Calculated properties

Compound & Symmetry & System & Theory & Remark & Result \\
\hline
(100)-oriented LaPtGa$_2$Al surface & Imm2 & 17.0 Å slab & DFT (PBEsol) & - & surface energy γ 1.39 J/m² \\
ZrTi$_2$Sn$_2$S$_{10}$ & P3m1 & substitutional P impurity at the S site (P$_\text{S}$) (site 6 of 10), on 1 of 30 sublattice sites & MACE-MPA-0+D3(BJ) (machine-learned potential) & - & energy of substitution 1.81 eV \\
MoRh2Cu & I4/mmm & neutral Cu-on-Rh antisite, 32-atom cell, from the pure elements & DFT (PBEsol) & - & formation energy 0.67 eV \\
La4Ir2Rh & C2/m & (001) surface, 12.6 Å film & vdW-DF2 & - & WF 2.30 eV \\
(010)-oriented NiPS surface & P2$_1$/c & 10.9 Å slab & r2SCAN meta-GGA & - & average nearest-neighbor distance 2.182 Å; vertical distance between the film's topmost and bottommost nuclei 9.676 Å; shortest interatomic distance 2.125 Å \\
IrCo8 & I4/mmm & (001) surface, 5.3 Å film & DFT (PBEsol) & - & calculated electronic band gap 0.00 eV \\
(100)-oriented SrInP surface & Pnma & 11.1 Å slab & r2SCAN meta-GGA & - & WF 3.93 eV \\
Ca2FeO3Br & P4/nmm & sheet, 1 layer & HSE06+D3(BJ) & not the ground state & maximum site-projected spin moment 4.028 μ_B \\
Ti$_4$SnSiN$_2$ & P-6m2 & substitutional As impurity at the N site (As$_\text{N}$), on 1 of 8 sublattice sites & PET-OMat-S (machine-learned potential) & - & energy of substitution 4.14 eV \\
LaNiSiN & P4/nmm & substitutional O impurity at the N site (O$_\text{N}$), on 1 of 8 sublattice sites & HSE06 hybrid DFT & - & energy of substitution -2.64 eV \\
(010)-oriented Mg$_2$Nb$_2$O$_7$ surface & C2/m & 13.1 Å slab & vdW-DF-C09 & - & ionization potential (IP) 6.93 eV \\
Y2ZnSn & P21/m & - & r²SCAN+rVV10 & - & calculated electronic band gap 0.00 eV \\
CSi$_3$ & Cmme & - & MGGAC & - & electronic density of states near the Fermi level (within about 0.4 eV) 0.104 states/eV per atom \\
Cu$_2$SnGeO$_6$ & Pmm2 & - & TM & - & electronic density of states near the Fermi level (within about 0.4 eV) 0.371 states/eV per atom \\
Hf$_2$WTiO$_8$ & C2 & neutral O monovacancy (V$_\text{O}$) (next to 2 Hf and 1 Ti), calculated in a cell of 36 atoms & r2SCAN meta-GGA & - & electronic density of states near the Fermi level (within about 0.4 eV) 0.226 states/eV per atom; electron spin polarization in an energy window around E$_F$ 79.80 %; total magnetic moment per cell 5.965 μ_B; maximum site-projected spin moment 0.696 μ_B \\
PdCu4In & F-43m & Sn substituting for In, 1 in 4 & HSE06 hybrid DFT & - & electronic density of states near the Fermi level (within about 0.4 eV) 0.269 states/eV per atom \\